Task: estimate the LAK on r2SCAN geometries result for an O atom (bonded to 2 In and 1 Ga; 2.80 Å from the defect) at an O vacancy holding two H (charge 0; as two H on metals; the missing O was bonded to 1 In, 1 Ga and 1 Zn; nearest metals Ga at 1.7 Å, Zn at 1.8 Å, In at 2.7 Å, Zn at 2.8 Å and In at 3.5 Å) in InGaZnO4 in a low-density amorphous state at 5.24 g/cm³ (remark: such values missed their lab check; a learned potential made the glass).
Answer: ¹⁷O QCC (C_Q) 4.73 MHz

Q: What does HSE06 on r2SCAN geometries give for an O atom (bonded to 3 Ga; to 4 Ga without the defect; 3.20 Å from the defect) at interstitial H (charge -1; as a hydroxyl; nearest metals Ga at 2.0 Å, Ga at 2.5 Å, Ga at 2.5 Å, Ga at 3.1 Å and Ga at 3.7 Å) in amorphous Ga2O3 (remark: such values missed their lab check; a learned potential made the glass; metals trap two of the electrons, and in HSE06 such forms are almost never as stable as charge +1)?
A: The ¹⁷O QCC (C_Q) is 3.79 MHz.